Computed values

r2SCAN, from the Fermi surface run on cubic Ir5P4Ru3 [P-43m] finished: average plasma frequency = 6.98 eV